Computed values

Task: estimate the HSE06-D3(BJ)//r2SCAN+rVV10 result for the etch step (*N)2(*NH)Si(NH2) + HF(g) → (*N)(*NH)SiF(NH2) + *NH (HF breaking the Si-N back bond (to *N)) on amorphous Si3N4 with NH2 and NH surface densities of 4.3 and 4.3 nm⁻² (scission of the 1.85 Å bond at the Si with starting Si-N bonds of 1.71, 1.71, 1.81 and 1.85 Å, in-plane cell area 1.16 nm²) (remark: its edge-sharing tetrahedra may be unusually reactive; one patch of a glass that a learned potential made; one site of one small amorphous model; the surface is metastable, as it has a lower form).
Answer: computed thin-slab band gap including surface states with the products adsorbed 4.44 eV

Task: estimate the r2SCAN on HSE06 geometries result for the Si-O pair (Si_B–O_N) in c-BN (charge +1, spin 1/2, about Cs symmetry, nucleus: Si with 1 O at 1.66 Å and 3 N at 1.69 to 1.75 Å, part of the defect, 2.54 Å from the atom with the most spin) (remark: this charge is never the stable one; the isotropic part lacks core polarization).
Answer: ²⁹Si isotropic hyperfine coupling constant -127 MHz and anisotropic ²⁹Si hyperfine constant b (A∥ = a + 2b) -19.4 MHz